reactant complex of the gas-phase abstraction Ir(EtCp)(CO)2 + Cl → Ir(cyclo[C(CH2CH2)CHCHCHCH])(CO)2 + HCl, doublet state by ωB97X-D3(BJ) -> entropy relative to the separated reactants at 298 K and 1 bar -120.1 J/(mol K), Ir–Cl distance for the extra bond between the two reactants 2.67 Å, Mayer bond order of the extra iridium–chlorine bond connecting the two reactant fragments 0.57, q_Hirshfeld (first reactant fragment) 0.40 e, integrated spin density on the atoms of reactant 1 0.68
post-reactive complex in the gas-phase reaction of TaH(CH3O)4 with H2 to give TaH2(CH3O)3 and CH3OH, singlet state by ωB97X-D3(BJ) -> entropy relative to the separated reactants at 298 K and 1 bar -112.0 J/(mol K), q_Hirshfeld (first reactant fragment) -0.01 e
reactant complex of the gas-phase ligand exchange Sn(N(CH3)2)4 + Zn(C2H5)2 → Sn(N(CH3)2)3(C2H5) + Zn(N(CH3)2)(C2H5), singlet state by ωB97X-D3(BJ) -> entropy relative to the separated reactants at 298 K and 1 bar -189.7 J/(mol K), N–Zn distance for the extra bond between the two reactants 2.39 Å, Mayer bond order of the extra nitrogen–zinc bond connecting the two reactant fragments 0.14, q_Hirshfeld (first reactant fragment) 0.26 e
reactant complex of the gas-phase reaction Mo(MeCp)(CO)2(NO) + Si(NH2)4 → Mo(NHSi(NH2)3)(CO)2(NO) + MeCpH, singlet; second reactant: a molecular model of an amino group; surface modeled: silicon nitride; MeCpH: 1-methylcyclopentadiene by ωB97X-D3(BJ) -> entropy relative to the separated reactants at 298 K and 1 bar -161.7 J/(mol K), q_Hirshfeld (first reactant fragment) -0.01 e
product complex of the gas-phase ligand exchange Ir(acac)(cod) + AlI3 → Ir(cod)I + Al(acac)I2, singlet; acac: acetylacetonate, cod: 1,5-cyclooctadiene by ωB97X-D3(BJ) -> entropy relative to the separated reactants at 298 K and 1 bar -197.4 J/(mol K), Ir–Al distance for the extra bond between the two reactants 2.49 Å, Mayer bond order of the extra iridium–aluminum bond connecting the two reactant fragments 0.64, Ir–I distance for the extra bond between the two reactants 2.62 Å, Mayer bond order of the extra iridium–iodine bond connecting the two reactant fragments 0.71, q_Hirshfeld (first reactant fragment) 0.15 e
product complex of the gas-phase ligand exchange Rh(Me-amd)(CO)2 + Zn(C2H5)2 → Rh(C2H5)(CO)2 + Zn(Me-amd)(C2H5), singlet; Me-amd: N,N'-dimethylacetamidinate by ωB97X-D3(BJ) -> entropy relative to the separated reactants at 298 K and 1 bar -203.5 J/(mol K), Rh–Zn distance for the extra bond between the two reactants 2.50 Å, Mayer bond order of the extra rhodium–zinc bond connecting the two reactant fragments 0.32, q_Hirshfeld (first reactant fragment) 0.03 e
reactant complex of the gas-phase abstraction Cu(Me-amd) + NH2 → Cu(CH3NC(CH2)NCH3) + NH3, doublet; Me-amd: N,N'-dimethylacetamidinate by ωB97X-D3(BJ) -> entropy relative to the separated reactants at 298 K and 1 bar -148.8 J/(mol K), Cu–N distance for the extra bond between the two reactants 1.79 Å, Mayer bond order of the extra copper–nitrogen bond connecting the two reactant fragments 1.09, q_Hirshfeld (first reactant fragment) 0.24 e, integrated spin density on the atoms of reactant 1 0.69
entrance-channel complex of the protolysis ZrCl4(g) + CH3C(O)OH(g) → Zr(CH3C(O)O)Cl3(g) + HCl(g), singlet state by ωB97X-D3(BJ) -> entropy relative to the separated reactants at 298 K and 1 bar -155.0 J/(mol K), q_Hirshfeld (first reactant fragment) -0.21 e
product complex (PC) of the gas-phase ligand-exchange reaction TaI5 + Al(N(CH3)2)3 ⟶ Ta(N(CH3)2)I4 + Al(N(CH3)2)2I, singlet state by ωB97X-D3(BJ) -> entropy relative to the separated reactants at 298 K and 1 bar -170.0 J/(mol K), I–Al distance for the extra bond between the two reactants 2.77 Å, Mayer bond order of the extra iodine–aluminum bond connecting the two reactant fragments 0.51, q_Hirshfeld (first reactant fragment) -0.03 e
reactant adduct in the vapor-phase ligand-exchange step InH(CH3)2 + BH3 → InH2(CH3) + BH2CH3, singlet state by ωB97X-D3(BJ) -> entropy relative to the separated reactants at 298 K and 1 bar -143.7 J/(mol K), In–B distance for the extra bond between the two reactants 2.41 Å, Mayer bond order of the extra indium–boron bond connecting the two reactant fragments 0.31, H–B distance for the extra bond between the two reactants 1.28 Å, Mayer bond order of the extra hydrogen–boron bond connecting the two reactant fragments 0.65, q_Hirshfeld (first reactant fragment) 0.31 e
reactant-side complex (gas-phase protolysis, Pt(OH)Cl(CO)2 + H2O → Pt(OH)2(CO)2 + HCl), singlet state by ωB97X-D3(BJ) -> entropy relative to the separated reactants at 298 K and 1 bar -126.6 J/(mol K), q_Hirshfeld (first reactant fragment) 0.07 e
product complex for the gas-phase ligand-exchange reaction GaH(C2H5)2 + BH3 → GaH2(C2H5) + BH2CH2CH3, singlet state by ωB97X-D3(BJ) -> entropy relative to the separated reactants at 298 K and 1 bar -166.2 J/(mol K), Ga–B distance for the extra bond between the two reactants 2.22 Å, Mayer bond order of the extra gallium–boron bond connecting the two reactant fragments 0.36, Ga–H distance for the extra bond between the two reactants 1.77 Å, Mayer bond order of the extra gallium–hydrogen bond connecting the two reactant fragments 0.43, q_Hirshfeld (first reactant fragment) 0.16 e
the reactant complex of the gas-phase ligand exchange WOF4 + SiCl(CH3)3 → WOClF3 + SiF(CH3)3, singlet by ωB97X-D3(BJ) -> entropy relative to the separated reactants at 298 K and 1 bar -151.6 J/(mol K), q_Hirshfeld (first reactant fragment) -0.17 e
reaction intermediate of RhHF5 + SiH4 → RhH2F4 + SiH3F (ligand exchange, gas phase), multiplicity 4, sole reacting bonds old Rh-F and new Si-F by ωB97X-D3(BJ) (remark: a species has a lower, rearranged form) -> entropy relative to the separated reactants at 298 K and 1 bar -97.7 J/(mol K)
product complex of the gas-phase ligand exchange Cu(iPr-amd) + SiCl4 → CuCl + SiCl3N(C(CH3)(NCH(CH3)2))(CH(CH3)2), singlet; iPr-amd: N,N'-diisopropylacetamidinate by ωB97X-D3(BJ) -> entropy relative to the separated reactants at 298 K and 1 bar -175.1 J/(mol K), q_Hirshfeld (first reactant fragment) 0.36 e
intermediate of the gas-phase oxidative addition Ru(chd)(CO)2 + PH3 → RuH(PH2)(chd)(CO)2, singlet, with both the old and the new bonds; chd: 1,3-cyclohexadiene by ωB97X-D3(BJ) -> entropy relative to the separated reactants at 298 K and 1 bar -153.3 J/(mol K), q_Hirshfeld (first reactant fragment) 0.03 e
reactant complex of the gas-phase reaction Mo(MeCp)(CO)(NO) + Si(CH3)(OSiH3)3 → Mo(Si(OSiH3)3)(MeCp)(CH3)(CO)(NO), singlet; second reactant: a molecular model of a methyl; surface modeled: a low-k organosilicate by ωB97X-D3(BJ) -> entropy relative to the separated reactants at 298 K and 1 bar -218.5 J/(mol K), Mo–Si distance for the extra bond between the two reactants 2.47 Å, Mayer bond order of the extra molybdenum–silicon bond connecting the two reactant fragments 0.76, Mo–H distance for the extra bond between the two reactants 1.73 Å, Mayer bond order of the extra molybdenum–hydrogen bond connecting the two reactant fragments 0.59, q_Hirshfeld (first reactant fragment) 0.20 e
product complex of the gas-phase reaction Hf(CH3O)(MeCp)2(CH3) + Si(NH2)4 → Hf(CH3O)(MeCp)(CH3)(NH2) + Si(NH2)3(cyclo[C(CH3)CHCHCHCH]), singlet; second reactant: a molecular model of an amino group; surface modeled: silicon nitride by ωB97X-D3(BJ) -> entropy relative to the separated reactants at 298 K and 1 bar -208.5 J/(mol K), Hf–N bond length for the shorter additional bond between the two reactants 2.40 Å, Hf–N Mayer bond order (shorter extra bond linking the reactants) 0.48, Hf–N bond length for the longer additional bond between the two reactants 2.41 Å, bond order (Mayer) of the longer extra hafnium–nitrogen bond joining the two reactants 0.40, q_Hirshfeld (first reactant fragment) -0.18 e
reactant-side complex (gas-phase protolysis, Ta(NH2)3I2 + NH3 → Ta(NH2)4I + HI), singlet state by ωB97X-D3(BJ) -> entropy relative to the separated reactants at 298 K and 1 bar -146.2 J/(mol K), q_Hirshfeld (first reactant fragment) -0.24 e
pre-reaction complex of the gas-phase oxidative addition CoCl2 + N2H4 → Co(NH2)2Cl2, 2S + 1 = 4 by ωB97X-D3(BJ) -> entropy relative to the separated reactants at 298 K and 1 bar -128.8 J/(mol K), q_Hirshfeld (first reactant fragment) -0.26 e, integrated spin density on the atoms of reactant 1 2.92
reactant complex of the gas-phase abstraction Sc(Me-amd)Cp2 + CH3 → Sc(CH3NC(CH3)NCH2)Cp2 + CH4, doublet; Me-amd: N,N'-dimethylacetamidinate by ωB97X-D3(BJ) -> entropy relative to the separated reactants at 298 K and 1 bar -115.1 J/(mol K), q_Hirshfeld (first reactant fragment) -0.02 e, integrated spin density on the atoms of reactant 1 0.03
complex of V(N(CH3)2)3(HCOO) with HN(CH3)2 formed in the gas-phase protolysis of V(N(CH3)2)4 by HCOOH, doublet state by ωB97X-D3(BJ) -> entropy relative to the separated reactants at 298 K and 1 bar -195.9 J/(mol K), q_Hirshfeld (first reactant fragment) 0.16 e, integrated spin density on the atoms of reactant 1 0.98
the reactant complex of the gas-phase reaction Hf(CH3CH(CH3)O)4 + SiH3NHSiH3 → Hf(CH3CH(CH3)O)3(N(SiH3)2) + CH3CH(CH3)OH, singlet; second reactant: a molecular model of an imide bridge; surface modeled: silicon nitride by ωB97X-D3(BJ) -> entropy relative to the separated reactants at 298 K and 1 bar -240.5 J/(mol K), q_Hirshfeld (first reactant fragment) -0.07 e
reactant complex of the gas-phase abstraction Mo((CH3)3CN)2Cl2 + CH3 → Mo((CH3)3CN)2Cl + CH3Cl, doublet state by ωB97X-D3(BJ) -> entropy relative to the separated reactants at 298 K and 1 bar -124.1 J/(mol K), Mo–C distance for the extra bond between the two reactants 2.93 Å, Mayer bond order of the extra molybdenum–carbon bond connecting the two reactant fragments 0.27, q_Hirshfeld (first reactant fragment) -0.05 e, integrated spin density on the atoms of reactant 1 0.15
product complex of the gas-phase abstraction Ru(acac)2(CO)2 + OH → Ru(CH3C(O)CHC(CH2)O)(acac)(CO)2 + H2O, doublet; acac: acetylacetonate by ωB97X-D3(BJ) -> entropy relative to the separated reactants at 298 K and 1 bar -125.4 J/(mol K), q_Hirshfeld (first reactant fragment) 0.18 e, integrated spin density on the atoms of reactant 1 1.00
intermediate of the gas-phase ligand exchange Ir(acac)(cod) + SiH(CH3)3 → IrH(cod) + Si(CH3)3(OC(CH3)(CHC(CH3)(O))), singlet, whose only reacting bonds are the old Ir-O and the new Ir-H; acac: acetylacetonate, cod: 1,5-cyclooctadiene by ωB97X-D3(BJ) -> entropy relative to the separated reactants at 298 K and 1 bar -179.1 J/(mol K), Ir–Si distance for the extra bond between the two reactants 2.35 Å, Mayer bond order of the extra iridium–silicon bond connecting the two reactant fragments 0.83, q_Hirshfeld (first reactant fragment) 0.13 e
reactant-side complex (gas-phase protolysis, Sc(CH3O)Br2 + CH3OH → Sc(CH3O)2Br + HBr), singlet state by ωB97X-D3(BJ) -> entropy relative to the separated reactants at 298 K and 1 bar -144.6 J/(mol K), q_Hirshfeld (first reactant fragment) -0.28 e
product complex for the gas-phase ligand-exchange reaction RhCl3 + SiH(CH3)3 → RhHCl2 + SiCl(CH3)3, singlet state by ωB97X-D3(BJ) (remark: a ground state's spin is unsure) -> entropy relative to the separated reactants at 298 K and 1 bar -159.4 J/(mol K)
reactant complex of the gas-phase abstraction Ir(EtCp)(CO)2 + H → Ir(cyclo[C(CH2CH2)CHCHCHCH])(CO)2 + H2, doublet state by ωB97X-D3(BJ) -> entropy relative to the separated reactants at 298 K and 1 bar -95.8 J/(mol K), Ir–H distance for the extra bond between the two reactants 1.59 Å, Mayer bond order of the extra iridium–hydrogen bond connecting the two reactant fragments 0.85, q_Hirshfeld (first reactant fragment) 0.04 e, integrated spin density on the atoms of reactant 1 1.00
product complex for the gas-phase ligand-exchange reaction Pt(CH3)F5 + Al(CH3)3 → Pt(CH3)2F4 + Al(CH3)2F, triplet spin state by ωB97X-D3(BJ) (remark: a species has a lower, rearranged form; a species is a high-lying triplet, not what would really form) -> entropy relative to the separated reactants at 298 K and 1 bar -165.2 J/(mol K)
product complex for the gas-phase ligand-exchange reaction RhCl3 + Ga(CH3)3 → Rh(CH3)Cl2 + Ga(CH3)2Cl, singlet state by ωB97X-D3(BJ) (remark: a ground state's spin is unsure) -> entropy relative to the separated reactants at 298 K and 1 bar -192.4 J/(mol K)
intermediate of the gas-phase ligand exchange ScCp2Cl + Zn(C2H5)2 → Sc(C2H5)Cp2 + Zn(C2H5)Cl, off-path singlet with both the original and the newly formed bonds by ωB97X-D3(BJ) -> entropy relative to the separated reactants at 298 K and 1 bar -213.6 J/(mol K), q_Hirshfeld (first reactant fragment) -0.02 e